Simulation summary

With r2SCAN, we obtain for the Ru_Cu–Ti_Cu defect pair in copper [Fm-3m] (108-site supercell, pair separation 4.40 Å, lattice-site separation 4.37 Å, 2 common host neighbors) a Ru site moment, m(Ru) of 0.00 μ_B and a Ti site moment, m(Ti) of 0.00 μ_B.